Computed values

Task: estimate the MACE-MPA-0 (machine-learned potential) result for hcp Fe (P63/mmc).
Answer: shear modulus (Hill average) 89.56 GPa, Young's modulus (Hill average) 234.2 GPa and energy relative to the bcc structure 113.2 meV/atom
As measured, Fe (Im-3m) has a shear modulus of 82 GPa (polycrystal, electrolytic) and a Young's modulus of 206 GPa (commercially pure).